{"compound": "diamond cubic Si", "system": "aluminum at a substitutional site next to sulfur at a substitutional site, charge 0, spin 1/2, about Cs symmetry, nucleus: Si with 4 Si at 2.35 to 2.36 Å, 3.65 Å from the atom with the most spin, mean of 2 alike", "method": "DD-PBE0 on HSE06 geometries", "local spin population from Voronoi analysis [electrons]": 0.026}
{"compound": "monoclinic HfO₂", "system": "tungsten in an interstitial position, charge +3, spin 1/2, about C1 symmetry, nucleus: Hf with 7 O at 2.07 to 2.21 Å, 2.85 Å from the atom with the most spin", "method": "r2SCAN on HSE06 geometries", "local spin population from Voronoi analysis [electrons]": 0.086}
{"compound": "4H-SiC", "system": "silicon vacancy, 4H polytype, charge -1, spin 3/2, on the hexagonal site of Si, about C3v symmetry, nucleus: C with 4 Si at 1.88 to 1.91 Å, 2.96 Å from the atom with the most spin, mean of 3 alike", "method": "r2SCAN on HSE06 geometries", "local spin population from Voronoi analysis [electrons]": 0.032}
{"compound": "α-quartz SiO₂", "space_group": "P3₂21, #154", "system": "carbon-on-silicon substitution, charge +1, spin 1/2, about C1 symmetry, nucleus: Si with 4 O at 1.61 to 1.62 Å, 4.18 Å from the atom with the most spin", "method": "PBEsol on HSE06 geometries", "local spin population from Voronoi analysis [electrons]": 0.000}